{"compound": "titanium diboride", "space_group": "#191", "system": "La diffusion via vacancies, Ti sublattice, paired with V_Ti, rich limits at the elemental references or the onset of spontaneous vacancy formation, other compounds not considered", "method": "optB86b-vdW on r2SCAN geometries", "remark": "the same calculation in r2SCAN missed its lab check; may not be converged with the cell's size; diffusion in real samples may be far faster", "diffusion activation energy at the equilibrium vacancy concentration under Ti-rich conditions [eV]": 10.65, "diffusion activation energy at the equilibrium vacancy concentration under B-rich conditions [eV]": 7.36}
{"compound": "regular Al–O bond, near-interface, Al₂SiO₅ on GaN(0001)", "system": "1.1 Å into the amorphous Al2SiO5 from interface 2, the N face, (000-1), of GaN against Al2SiO5, total charge 0, reaction: Al-O + H2 → Al-H + H-O", "method": "HSE06 hybrid DFT", "remark": "one path at one site in one model; the bonds that change differ from those named; the products have a lower arrangement; not checked against measurements", "reverse reaction barrier [eV]": 0.59, "E_FS − E_IS [eV]": 0.66}